Nb-Al compound Nb3Al in Pm-3n, No. 223, free-standing [100] nanowire (d = 0.83 nm), Al4Nb12 per period, 16 atoms in total by PBEsol on rescaled r2SCAN geometries => density of states at the Fermi level 0.977 states/(eV atom)